Calculated properties

* monoclinic Y6CN2S2 (space group C2/m, No. 12): r2SCAN meta-GGA interband ε2 at 3 eV 4.3, interband ε2 at 5 eV 5.3
* rhombohedral CaCu6Ga12 (space group R-3m, No. 166): r2SCAN meta-GGA principal EFG component Vzz at the Ca site -3.24 ×10²¹ V/m², ηQ(Ca) 0.00, Ca NQCC (absolute value) 3.20 MHz, highest Ca NQR frequency 0.686 MHz, principal EFG component Vzz at the Cu site -0.26 ×10²¹ V/m², ηQ(Cu) 0.07